At the HSEsol level, CaO6TeTi (P312, #149) shows a net spin moment of 0.00 Bohr magnetons per atom.
According to DFT-r2SCAN, BiMoO4 (P2/c, #13) has a net spin moment of 0.00 Bohr magnetons per atom.
According to DFT-r2SCAN, As4CaMg6O17 (R-3m, #166) has a net spin moment of 0.00 Bohr magnetons per atom.
At the r²SCAN+rVV10 level, Sc3BO6 (Pnma) shows a net spin moment of 0.00 Bohr magnetons per atom.
At the r²SCAN0 level, Ca16FeO32Si7 (P1, #1) (remark: the magnetic order is undecided) shows a net spin moment of 0.07 Bohr magnetons per atom.
According to DFT-r2SCAN, O12Rb3U4 (Im-3m, #229) (remark: the magnetic order is undecided) has a net spin moment of 0.00 Bohr magnetons per atom.
According to r²SCAN+rVV10, ScCuSn (P63mc) has a net spin moment of 0.00 Bohr magnetons per atom.
According to r²SCAN+U, Li3UO4 (I4/mmm) has a net spin moment of 0.00 Bohr magnetons per atom.
At the r²SCAN+rVV10 level, InO2Sn (R-3m, #166) shows a net spin moment of 0.00 Bohr magnetons per atom.
According to DFT-r2SCAN, Li2SiZn (P63/mmc, #194) has a net spin moment of 0.00 Bohr magnetons per atom.
According to DFT-r2SCAN, AlCo5Mn6 (Cmmm, #65) has a net spin moment of 2.12 Bohr magnetons per atom.
At the DFT-r2SCAN level, Bi16Mg7InO48 (Fmmm) shows a net spin moment of 0.00 Bohr magnetons per atom.
According to DFT-r2SCAN, roquesite (copper indium disulfide) has a net spin moment of 0.00 Bohr magnetons per atom.
At the DFT-HSE06 level, BaO12Sr3Ti4 (Pmm2, #25) shows a net spin moment of 0.00 Bohr magnetons per atom.
At the DFT-HSE06 level, CaCu2S2 (P-3m1) shows a net spin moment of 0.00 Bohr magnetons per atom.
At the DFT-r2SCAN level, PtSi15B8P8 (C2) shows a net spin moment of 0.00 Bohr magnetons per atom.
At the DFT-r2SCAN level, B2CeOsRu2 (Cmmm, #65) shows a net spin moment of 0.00 Bohr magnetons per atom.
At the DFT-r2SCAN level, Pt3Sn2 (P63/mmc) shows a net spin moment of 0.00 Bohr magnetons per atom.
At the r²SCANh level, Ba7CaO24Zn16 (Fmmm, #69) shows a net spin moment of 0.00 Bohr magnetons per atom.
According to DFT-r2SCAN, AsO5Ta (Pnma, #62) has a net spin moment of 0.00 Bohr magnetons per atom.
At the DFT-r2SCAN level, Ir3Si5Zr2 (Ibam, #72) shows a net spin moment of 0.00 Bohr magnetons per atom.
According to DFT-r2SCAN, GaMn3V2 (Cmmm, #65) has a net spin moment of 0.70 Bohr magnetons per atom.
At the DFT-r2SCAN level, BiInO4 (P21/c, #14) shows a net spin moment of 0.00 Bohr magnetons per atom.
According to r²SCAN+rVV10, AlCdSbSe (R3m, #160) has a net spin moment of 0.00 Bohr magnetons per atom.
According to DFT-r2SCAN, SY2 (P4/nmm, #129) has a net spin moment of 0.00 Bohr magnetons per atom.
At the DFT-r2SCAN level, lisitsynite (BKO6Si2) shows a net spin moment of 0.00 Bohr magnetons per atom.
According to HSE06+D3, tetragonal ZrOS (P4/nmm) has a net spin moment of 0.00 Bohr magnetons per atom.
At the DFT-r2SCAN level, AlCoFe (P3m1, #156) shows a net spin moment of 1.10 Bohr magnetons per atom.
According to HSE06+D3, Ag2Ga2SSe3 (C2, #5) has a net spin moment of 0.00 Bohr magnetons per atom.
According to DFT-r2SCAN, SmTl3 (Pm-3m) (remark: 4f moments left out) has a net spin moment of 0.00 Bohr magnetons per atom.
At the r²SCAN+rVV10 level, Ag2PbSe3 (Cc) shows a net spin moment of 0.00 Bohr magnetons per atom.
According to DFT-r2SCAN, NbO2F (Cc) has a net spin moment of 0.00 Bohr magnetons per atom.